First-principles data

Compound, Method, Remark, "Sample-to-sample standard deviation of the long-range migration barrier out of the deepest site, charge state +1 [eV]"
H interstitial in an amorphous In-Sn mixed oxide (In:Sn = 9:1 by moles of metal), HSE06, "a learned potential made the glass; the activation energy is too high, to judge by measurements on In-Ga-Zn oxides", 0.18